rhombohedral Mg3MoO6 (magnesium molybdenum oxide) (R3), holes in the valence band | HSE06 with spin–orbit coupling | peak thermoelectric power factor per relaxation time at room temperature: 15 ×10¹⁰ W/(m K² s) | peak thermoelectric power factor per relaxation time at 600 K: 28 ×10¹⁰ W/(m K² s) | peak thermoelectric power factor per relaxation time at 900 K: 30 ×10¹⁰ W/(m K² s)